1. TaN (P-62m), interstitial F, under 1 bar each of HF and H2, if no compound forms: PBEsol on rescaled r2SCAN geometries (remark: not checked against measurements) base-10 logarithm of the solid solubility of fluorine at 100 °C in atoms per matrix atom -32.2, base-10 logarithm of the solid solubility of fluorine at 400 °C in atoms per matrix atom -20.3, base-10 logarithm of the solid solubility of fluorine at 800 °C in atoms per matrix atom -14.7
2. Rh (Fm-3m), F at an interstitial site (F_{i}), HF/H2 atmosphere at 1 bar per gas, in the absence of compound formation: DFT-r2SCAN (remark: not checked against measurements) base-10 logarithm of the solid solubility of fluorine at 100 °C in atoms per matrix atom -74.2, base-10 logarithm of the solid solubility of fluorine at 400 °C in atoms per matrix atom -43.2, base-10 logarithm of the solid solubility of fluorine at 800 °C in atoms per matrix atom -28.8
3. CuAl2 (I4/mcm), F at an interstitial site (F_{i}), F2 partial pressure of 1 bar, provided no compound precipitates: PBEsol on rescaled r2SCAN geometries (remark: not checked against measurements; beyond the dilute limit, so only a formal value) base-10 logarithm of the solid solubility of fluorine at 100 °C in atoms per matrix atom 33.9, base-10 logarithm of the solid solubility of fluorine at 400 °C in atoms per matrix atom 16.8, base-10 logarithm of the solid solubility of fluorine at 800 °C in atoms per matrix atom 8.9